DFT results

Compound; Case; Theory; Remark; Apparent barrier (transition state vs. separated reactants) [eV]; Energy barrier with respect to the adsorbed state [eV]; Shift of the transition-state energy by the inhibitor, inhibited less uninhibited surface, each at its best site [eV]; ΔE_rxn (separated reactants → adsorbed products) [eV]; Overall reaction energy, separated reactants to separated products [eV]
a-SiO2 with a surface OH coverage of 4.1 per nm²; "reaction Mo(CO)6 → Mo(CO)5* + CO at a full inhibitor layer of butyl(dimethylamino)dimethylsilane (bound by SiMe2(nBu)(NMe2) + H* → SiC6H15* + C2H7N; 2.1 per nm²), less one molecule per cell,, 1.45 nm² supercell"; rev-vdW-DF2//r²SCAN+rVV10; "not checked against measurements; one patch of a glass that a learned potential made; the slab has a lower form"; 0.93; 1.40; 0.41; 0.57; 0.77